Calculated properties

Fr2SnI4, (100)-oriented film, ≈9-Å-thick layer, indices in the ordered crystal's lattice basis
functional: hybrid DFT (HSE06)
ionization energy: 4.9 eV

CoAlF6 [R-3], (10-10) surface, 7.2 Å film
functional: DFT (r2SCAN)
ionization energy: 9.1 eV

Mo5S7SeTe2, 2D sheet
functional: hybrid DFT (HSE06)
remark: doubtful
ionization energy: 5.9 eV

Sc2Te3 [Immm], (010) surface, 8.7 Å film
functional: BEEF-vdW
ionization energy: 5.3 eV

CuSnSbSe3 [P21/m], (010) surface, 10.0 Å film
functional: DFT-PBEsol
ionization energy: 4.8 eV

Al3PAs2 [C2], (100) surface, 5.9 Å film
functional: DFT (LDA)
ionization energy: 5.5 eV

Sr2IrNiO6(1 0 0) surface [I4/m, tetragonal], 5.5 Å thick
functional: r2SCAN+rVV10
ionization energy: 5.1 eV

In3Ga2P2As3(0 1 0) surface [Cm, monoclinic], 8.2 Å thick
functional: DFT (LDA)
ionization energy: 5.2 eV

wurtzite LiBr(10-10) surface [P63mc, hexagonal], 3.6 Å thick
functional: r2SCAN+rVV10
ionization energy: 7.5 eV

CaCu2S2(11-20) surface [P-3m1, trigonal], 11.5 Å thick
functional: r2SCAN+D4
ionization energy: 4.0 eV

SnSSe [P2/m], sheet, 2 layers
functional: rev-vdW-DF2
ionization energy: 6.3 eV

HfSnO4(0 1 0) surface [P2/c, monoclinic], 11.5 Å thick
functional: mTASK
ionization energy: 7.1 eV

Li2O [Fm-3m], (110) surface, 8.1 Å film
functional: hybrid DFT (HSE06)
ionization energy: 5.8 eV

GaAl4P2As3(1 0 0) surface [Imm2, orthorhombic], 7.9 Å thick
functional: HSE12
ionization energy: 6.1 eV

As2Te3, 2D sheet
functional: HISS
ionization energy: 5.2 eV

Cu2SiSSe2 [Cmc21], (100) surface, 5.7 Å film
functional: DFT (r2SCAN)
ionization energy: 5.2 eV

LiCl2(1 0 0) surface [P-1, triclinic], 17.5 Å thick
functional: SG4
ionization energy: 6.8 eV

RbNaZnS2(0 0 1) surface [C2/c, monoclinic], 10.6 Å thick
functional: DFT-PBEsol
ionization energy: 4.5 eV

TiHf2S6 [P-31m, trigonal], 2D sheet, 2-layer
functional: DFT (LDA)
ionization energy: 6.4 eV

RaCrS2 [P4/nmm], (100) surface, 9.2 Å film
functional: hybrid DFT (HSE06)
ionization energy: 3.7 eV

double perovskite Sr2LuBiO6(0 1 0) surface, 11.9 Å thick
functional: optB88-vdW
ionization energy: 5.6 eV

Pb3SSeTe(1 0 0) surface [C2/m, monoclinic], 13.0 Å thick
functional: r2SCAN+rVV10
ionization energy: 4.6 eV

KInS(0 0 1) surface [Cmcm, orthorhombic], 12.0 Å thick
functional: TM
ionization energy: 3.7 eV

WMoS3Te [Pm], sheet, 1 layer
functional: TASK
remark: doubtful
ionization energy: 4.9 eV

RbLiCl2(1 0 0) surface [P4/nmm, tetragonal], 7.1 Å thick
functional: hybrid DFT (HSE06)
ionization energy: 7.2 eV

CuC4N2H4Cl2, substitutional Cd on the Cu site in a sheet, 1 in every 4 substituted
functional: hybrid DFT (HSE06)
ionization energy: 6.9 eV

ZnAlPS, (11-20)-oriented film, slab thickness of about 13 Å, indexed in the ordered cell, P atoms nearest the surface replaced with As
functional: optB86b-vdW
ionization energy: 5.9 eV

RbNaCdO2(0 0 1) surface [C2/c, monoclinic], 4.8 Å thick
functional: BEEF-vdW
ionization energy: 3.1 eV

Cd5SSeTe3 [Cm], (010) surface, 8.9 Å film
functional: TM
ionization energy: 5.5 eV

SrAgTaS4 [P21/m], (100) surface, 11.8 Å film
functional: GAM
ionization energy: 5.9 eV

Ag2Al2SSe3(1 0 0) surface [C2, monoclinic], 5.4 Å thick
functional: hybrid DFT (HSE06)
ionization energy: 6.8 eV

α-TeO2(1 0 0) surface, 7.3 Å thick
functional: DFT (LDA)
ionization energy: 6.1 eV